First-principles data

Compound; Symmetry; Case; Theory; Remark; Result
ordered In0.25Al0.75P; P-43m; germanium atom occupying an indium lattice site (Ge(In)), an ordered alloy; DD-RSH-CAM; this method missed its lab check on levels; FWHM at room temperature of the luminescence from hole capture by a centre of charge 0 0.23 eV
InAl3As4; P-43m; Ti on In's site, an ordered alloy; DD-RSH-CAM; this method missed its lab check on levels; FWHM at room temperature of the luminescence from hole capture by a centre of charge -1 0.22 eV
ordered AlSb0.5As0.5; P-4m2; ruthenium atom occupying an aluminum lattice site (Ru(Al)), an ordered alloy; DD-RSH-CAM; -; FWHM at room temperature of the luminescence from hole capture by a centre of charge -1 0.27 eV
zinc-blende ZnS; -; silicon atom occupying a sulfur lattice site (Si(S)); DD-RSH-CAM; -; FWHM at room temperature of the luminescence from hole capture by a centre of charge -1 0.40 eV
B-Nb2O5; C2/c; Re on Nb's site; DD-RSH-CAM; a charge may not be stable; FWHM at room temperature of the luminescence from hole capture by a centre of charge +1 0.79 eV
zircon-type ZrSiO4; -; carbon atom occupying a silicon lattice site (C(Si)); HSE06; -; emission FWHM at room temperature for electron capture in charge state +1 0.79 eV
monoclinic As2Se3; P21/c; nickel atom occupying an arsenic lattice site (Ni(As)), on the 4e site with 3 Se neighbours at a mean 2.42 Å; DD-RSH-CAM; "a less sure level; this method missed its lab check on levels"; emission FWHM at room temperature for electron capture in charge state 0 0.29 eV
wurtzite BeO; P63mc; bismuth atom occupying a beryllium lattice site (Bi(Be)); HSE06; -; FWHM at room temperature of the luminescence from hole capture by a centre of charge 0 0.86 eV
ordered Mg0.75Cd0.25Te; P-43m; nickel atom occupying a magnesium lattice site (Ni(Mg)), an ordered alloy; HSE06; this method missed its lab check on levels; FWHM at room temperature of the luminescence from hole capture by a centre of charge -1 0.25 eV
ordered GeSe0.25S0.75; P-1; rhodium atom occupying a germanium lattice site (Rh(Ge)), an ordered alloy, on the 2i site with 2 S + 1 Se neighbours at a mean 2.48 Å; HSE06; a lower state may be missing; FWHM at room temperature of the luminescence from hole capture by a centre of charge -1 0.35 eV
ordered Mg0.25Zn0.75Se; P-43m; germanium atom occupying a zinc lattice site (Ge(Zn)), an ordered alloy; HSE06; a charge may not be stable; FWHM at room temperature of the luminescence from hole capture by a centre of charge 0 0.36 eV
monoclinic ZrO2; -; chromium atom occupying a zirconium lattice site (Cr(Zr)); DD-RSH-CAM; this method missed its lab check on levels; FWHM at room temperature of the luminescence from hole capture by a centre of charge -2 0.91 eV
ordered Ga0.125Al0.875N; Cm; boron atom occupying an aluminum lattice site (B(Al)), an ordered alloy, on the 4b site with 4 N neighbours at a mean 1.89 Å; DD-RSH-CAM; -; emission FWHM at room temperature for electron capture in charge state +1 0.73 eV
ordered Mg0.5Zn0.5Se; P-4m2; phosphorus atom occupying a zinc lattice site (P(Zn)), an ordered alloy; HSE06; -; FWHM at room temperature of the luminescence from hole capture by a centre of charge 0 0.53 eV
ordered Ga0.75Al0.25P; P-43m; ruthenium atom occupying an aluminum lattice site (Ru(Al)), an ordered alloy; DD-RSH-CAM; -; emission FWHM at room temperature for electron capture in charge state +1 0.28 eV
ceria (CeO2); Fm-3m; cadmium atom occupying a cerium lattice site (Cd(Ce)); HSE06; -; emission FWHM at room temperature for electron capture in charge state +1 0.78 eV
luzonite-type Ga0.75Al0.25As; -; sodium atom occupying an aluminum lattice site (Na(Al)), an ordered alloy; DD-RSH-CAM; -; emission FWHM at room temperature for electron capture in charge state -1 0.27 eV
Al7BN8; Cm; Ni on Al's site, an ordered alloy, on the 4b site with 4 N neighbours at a mean 1.90 Å; DD-RSH-CAM; this method missed its lab check on levels; emission FWHM at room temperature for electron capture in charge state 0 0.72 eV
MgAl2O4 spinel; Fd-3m; Pd on Al's site; HSE06; -; FWHM at room temperature of the luminescence from hole capture by a centre of charge -1 0.77 eV
cubic ZnTe; -; niobium atom occupying a zinc lattice site (Nb(Zn)); DD-RSH-CAM; -; FWHM at room temperature of the luminescence from hole capture by a centre of charge 0 0.29 eV
ordered Mg0.125Zn0.875Se; F-43m; rhodium atom occupying a zinc lattice site (Rh(Zn)), an ordered alloy, on the 4b site with 4 Se neighbours at a mean 2.47 Å; HSE06; -; FWHM at room temperature of the luminescence from hole capture by a centre of charge -1 0.29 eV
CuAu-I Ga0.5Al0.5As; -; niobium atom occupying an aluminum lattice site (Nb(Al)), an ordered alloy; HSE06; -; emission FWHM at room temperature for electron capture in charge state +1 0.20 eV
paratellurite (TeO2); -; platinum atom occupying a tellurium lattice site (Pt(Te)); HSE06; -; emission FWHM at room temperature for electron capture in charge state -1 0.69 eV
rhombohedral BaTiO3; R3m; interstitial Li; HSE06; "a lower state may be missing; not converged with the cell's size; this method missed its lab check on levels"; FWHM at room temperature of the luminescence from hole capture by a centre of charge 0 0.67 eV